HSE06 run on corundum (Al₂O₃), aluminum vacancy (VAl), charge +1, spin 1, about C1 symmetry, nucleus: Al with 6 O at 1.81 to 2.00 Å, 1.93 Å from the atom with the most spin (remark: the state is in doubt) finished: quadrupole coupling eQVzz/h of ²⁷Al = 4.34 MHz, field-gradient asymmetry η = 0.82, net spin on the atom (in its Voronoi cell) = -0.007 electrons, net s spin on the atom (in its PAW sphere) = -0.002 electrons, net p spin on the atom (in its PAW sphere) = -0.004 electrons, net d spin on the atom (in its PAW sphere) = -0.001 electrons